Computed values

Calculations on Cu2In2Te3S (C2) (+0.8% uniaxial strain along [001]) with PBEsol (remark: doubtful: the gap is so narrow that the bands may be crossed or inverted) yield a calculated electronic band gap of 0.1 eV.

With LDA, we obtain for B20 CoSi (P213) (+2% uniaxial strain along [111], other dimensions held) a strain energy per atom of 5.151 meV/atom and a uniaxial stress (tension positive) of 8.082 GPa.

Calculations on Ga4P3N (Pm-3m) (on the lattice of Ga4As3N) with HSE06 (remark: doubtful) yield a DOS within ~0.2 eV of E_F of 0.391 states/eV per atom.

With HISS, we obtain for Sr2Te3 (P-1) (on the lattice of Sr2Se3) an electron band mass of 0.14 mₑ.

With PBEsol, we obtain for Zr3VO (Cmcm) (spins ferromagnetic) an average volume per atom of 17 A^3/atom.

Calculations on C30H20 (P-1) (at 2 GPa) with LDA yield a calculated lowest direct bandgap of 1.450 eV.

Calculations on Mg2Mn2S3Se (Cm) (+1% uniaxial strain along [001]) with r2SCAN yield an average volume per atom of 23 A^3/atom.

Calculations on CsMnC3N3 (Fm-3m) (-0.75% uniaxial strain along [111]) with PBEsol yield a DOS within ~0.4 eV of E_F of 0.233 states/eV per atom, a spin polarisation in the vicinity of the Fermi level of -90.28 %, a maximum site-projected spin moment of 1.443 Bohr magnetons, a strain energy per atom of 0.068 meV/atom and a uniaxial stress (tension positive) of -0.186 GPa.

Calculations on MgAsP (Pna21) with WC yield a hole conductivity effective mass (directional harmonic mean) of 0.817 mₑ.

Calculations on Li3NbO8 (I-42m) with PBEsol (remark: without LO-TO splitting) yield an ω_max(Γ) of 913 cm⁻¹.

Calculations on C8H7BrO2 (P-1) (at 8 GPa) with PET-OMat-S+D3(BJ) (machine-learned potential) (remark: without LO-TO splitting) yield an ω_max(Γ) of 3212 cm⁻¹.

With SCAN, we obtain for chalcopyrite MgSiAs2 (I-42d) (+0.75% shear strain between [100] and [001]) an E_onset (α = 10 μm⁻¹) of 2.619 eV, a spectral reflectance at 589 nm of 31.28 %, a real part of the complex refractive index at 589 nm of 3.538, an absorption index k at 589 nm of 0.011, a real part of the complex refractive index at 193 nm of 1.610 and an absorption index k at 193 nm of 2.451.